* diamond cubic silicon, complex formed by boron at a substitutional site and indium at a substitutional site (B_Si–In_Si), charge -1, spin 1/2, about C3v symmetry, nucleus: Si with 4 Si at 2.36 to 2.39 Å, 3.54 Å from the atom with the most spin, mean of 3 alike: r2SCAN on HSE06 geometries (remark: the isotropic part lacks core polarization) isotropic ²⁹Si hyperfine parameter A_iso -34.4 MHz, ²⁹Si anisotropic hyperfine parameter b (with A∥ = a + 2b) -6.52 MHz
* BaSnO3 perovskite, (001) film at +3% biaxial strain, space group Fmmm: PBEsol (remark: not checked against measurements; its symmetry isn't settled) energy cost of straining the stress-free cell 103.9 meV per formula unit, ⟨σ_∥⟩ (tension positive) 7.5 GPa
* amorphous InGaZnO4 of low density (4.75 g/cm³), O atom (bonded to 2 Ga and 2 Zn; to 2 Ga and 1 Zn without the defect; 2.53 Å from the defect) at interstitial H (charge -1; as H on metal; nearest metals Ga at 1.7 Å, In at 2.0 Å, In at 2.4 Å, In at 3.2 Å and Ga at 3.4 Å): LAK on r2SCAN geometries (remark: such values missed their lab check; a learned potential made the glass; usually not the lowest form at this charge) ¹⁷O NMR quadrupolar coupling parameter C_Q 3.21 MHz
* cubic diamond (carbon), potassium at a substitutional site (K_C), defect conc. 1E20/cm3, q = +1, 2 unpaired e⁻, excl. free-carrier scattering: HSE06 (partly with r2SCAN force constants) + T-matrix and Boltzmann transport (remark: the same calculation in r2SCAN missed its lab check on dopants that give free carriers; leaves out scattering by the defect's spin or reorientation; from a small supercell, whose images affect the defect strongly; rough, as it relaxed to another structure than r2SCAN's; that move may be an artifact of one k-point) mean phonon relaxation rate due to defect scattering at 4 THz 3.4 ns⁻¹, mean phonon relaxation rate due to defect scattering at 6 THz 470 ns⁻¹, mean phonon relaxation rate due to defect scattering at 8 THz 94 ns⁻¹, mean phonon relaxation rate due to defect scattering at 12 THz 59 ns⁻¹, mean phonon relaxation rate due to defect scattering at 16 THz 130 ns⁻¹, mean phonon relaxation rate due to defect scattering at 24 THz 140 ns⁻¹
* a-SiO2 slab with 4.1 surface OH per nm², reaction C4H10O3P* + H* → C4H10 + HO3P* at a full inhibitor layer of butylphosphonic acid (bound by BuPO3H2 + OH* → PC4H10O3* + H2O; 3.4 per nm²), surface cell area 1.45 nm²: r2SCAN+rVV10 (remark: this method missed its lab check on layers' densities and losses; one patch of a glass that a learned potential made; other bonds change too; the slab has a lower form) reaction energy ΔE, products in the adsorbed state 2.54 eV, energy change of reaction, with the gaseous product released from the surface 3.02 eV, byproduct desorption energy, E_des 0.48 eV
* amorphous In-Ga-Zn oxide (In:Ga:Zn = 1:1:4), O atom (neighbours Ga at 1.81 Å (which has 3 O), Zn at 1.99 Å (5 O), In at 2.12 Å (5 O); 2.75 Å from the defect) at an O vacancy holding two H (charge 0; as two H on metals; the missing O was bonded to 1 Ga and 2 Zn; nearest metals Zn at 1.8 Å, Zn at 1.9 Å, Ga at 2.4 Å, Zn at 3.3 Å and Ga at 3.3 Å): r2SCAN (remark: such values missed their lab check; a learned potential made the glass) ¹⁷O NMR quadrupolar coupling parameter C_Q -3.15 MHz, η_Q 0.89
* isolated Br⁰–Os⁰ atom pair, lowest-energy electronic solution found, vs. two non-interacting atoms: scalar-relativistic MP2 (remark: not checked against measurements; lacks spin-orbit coupling, which matters here) interatomic potential at 1.8 Å 1.628 eV, interatomic potential at 2 Å -1.803 eV, interatomic potential at 2.2 Å -2.776 eV
* TiN(111), with a full layer of O in the places of the next N, after adsorbing 19.4 F per nm², 0.93 nm² supercell: r2SCAN+rVV10 (remark: a rebuilt layer, which a real surface needn't reach) Q_Bader (mean) of added F bound to 2 Ti -0.69 e, r(F-Ti), average bond length for added F atoms bonded to 2 Ti 1.994 Å